Computed values

* Pb8SSe6Te (#65): DFT (r2SCAN) theoretical lowest direct band-gap energy E_dir 0.631 eV
* InGaAl2P4 (#8), -3% isotropic strain within the (001) plane: MS1 theoretical lowest direct band-gap energy E_dir 2.039 eV
* BaHfV2O8 (#164): hybrid DFT (HSE06) theoretical lowest direct band-gap energy E_dir 4.781 eV
* Cd2Hg3STe4 (#8), -2.4% strain applied along the [010] axis: hybrid DFT (HSE06) theoretical lowest direct band-gap energy E_dir 0.284 eV
* Li2CdSnS4 (#121), +1.5% isotropic strain within the (001) plane: RS-DDH theoretical lowest direct band-gap energy E_dir 3.329 eV [observed: unstrained Li2CdSnS4 (orthorhombic, Pmn21): band gap = 3.26 eV]
* AgZnAsO4 (#82), (001)-plane biaxial strain: +1.5%, cell clamped out of plane: mBJ theoretical lowest direct band-gap energy E_dir 3.385 eV
* Ba2N2Te (#12): HISS (remark: doubtful) theoretical lowest direct band-gap energy E_dir 0.600 eV
* TeP2O6F2 (#147), -1% isotropic strain within the (0001) plane: r2SCANh theoretical lowest direct band-gap energy E_dir 5.121 eV
* Sn5Si3 (Cm): DFT (r2SCAN) (remark: doubtful: the gap is so narrow that the bands may be crossed or inverted) theoretical lowest direct band-gap energy E_dir 0.102 eV
* Cd5SSe3Te (#160), under 8 GPa: HSEsol theoretical lowest direct band-gap energy E_dir 0.932 eV
* InGaCdO4 (Imma), on the lattice of InGaZnO4: HSE03 theoretical lowest direct band-gap energy E_dir 2.936 eV
* Li2CaCd2Te4 (#12): DD-PBE0 theoretical lowest direct band-gap energy E_dir 2.392 eV